First-principles data

rutile VO$_2$ in P4$_2$/mnm, tetragonal, $\mathrm{Se_{O}}$ center, with 12.5% selenium | r2SCAN | a-axis lattice constant 4.992 Å | cell parameter along the c axis 2.902 Å | average of the 3 shortest interatomic distances from the doping site 2.429 Å | volume change per atom 21.54 %
FeAs4 in C2/m, (110) surface, 10.5 Å film | HSE12s | theoretical E$_{gap}$ 0.31 eV
W2S2SeTe in P3m1, Sb substituting for Te (site 1 of 2), 1 in 8 | rVV10 (remark: doubtful) | substitution energy E$_{sub}$ 0.64 eV
Cu$_3$NiPt in C2, monoclinic | PBEsol | density of states N(E) averaged over approximately E$_F$ ± 0.4 eV 0.959 states/eV per atom
Pb7SSe4Te2 in C2/m, neutral Li interstitial, 42-atom cell, from the pure elements | HSE06 (remark: doubtful: it includes the strain energy of another functional's geometry) | defect formation enthalpy ΔH$_f$ -0.45 eV
Ag2ZnSiS4 in Pc, Sb substituting for Si, 1 in 4 | PBEsol+U | total spin moment m$_s$ of the cell 0.924 μ_B | maximum local spin moment 0.143 μ_B
AuTa$_4$SiC$_2$(11$\bar{2}$0) slab in P$\bar{6}$m2, hexagonal, 7.9 Å thick | HSE06 | WF 4.14 eV
Sn$_3$RuFe$_2$ in Imma, orthorhombic | PET-OMat-S (machine-learned potential) | compression modulus 99 GPa